According to PBEsol ΔSCF on r2SCAN+rVV10 geometries, a surface Ti atom (bonded to 5 N; 0.2 Å below the surface's top heavy atom; one of 13 alike) of bare TiN(100) (remark: its lab check passed, but had no case like this; its calibration, in a metal, may not carry over) has a core-level Ti 2p3/2 binding energy (from the Fermi level, calibrated to one measured line) of 454.79 eV. According to RPBE ΔSCF on r2SCAN+rVV10 geometries, a Ti atom (in Cl3Ti; bonded to 3 Cl, and to 2 Si and 2 Ti of the surface) of reacted TiCl4 (split into Cl3Ti (on Si and Ti) and Cl (on Ti)) on TiSi₂(001) (Strukturbericht C54, clean surface) (adsorbed at an areal density of 0.64/nm²) (remark: its lab check passed, but had no case like this; the thin slab distorts; the surface is metastable, as it has a lower form; its calibration, in a metal, may not carry over; other products may be lower; less sure for a transition metal in a compound) has a core-level Ti 2p3/2 binding energy (from the Fermi level, calibrated to one measured line) of 454.39 eV. According to PBEsol ΔSCF on r2SCAN+rVV10 geometries, a surface Ti atom (bonded to 6 O; 1.5 Å below the adsorbate-free surface's top heavy atom) beside the adsorbed product of the step O-H* + TiCl4 → O-TiCl3* + HCl on hydroxylated anatase TiO2(001), with 4.7 terminal OH per nm² (coverage 0.78 per nm²) (remark: its lab check passed, but had no case like this; the real surface's full reconstruction is left out; its calibration, in a metal, may not carry over; the product may have lower forms; less sure, as electrons probably drifted into a level that the hole pulls down; less sure for a transition metal in a compound) has a core-level Ti 2p3/2 binding energy (from the vacuum level of the adsorbate-free surface, calibrated to one measured line) of 462.99 eV. According to LAK ΔSCF on r2SCAN geometries, a Ti atom (bonded to 6 N at 2.07 to 2.17 Å; bonded to the added N; in the electrode's outer plane) at interstitial N (2.1 Å into the monoclinic HfO2(010) from the electrode's outer plane) in a stack of metal-insulator-metal stack of monoclinic (010) HfO₂ with (001) TiN electrodes (remark: atoms' shifts narrowly missed their lab check; one small model of the interface; the stack has a lower, rebuilt form; includes a wider rearrangement of the stack; atoms move off their sites) has a core-level Ti 2p3/2 binding energy (from the Fermi level, calibrated to one measured line) of 455.26 eV and a core-level Ti 2p binding-energy shift (relative to the mean line inside the electrode without the defect) of 0.29 eV.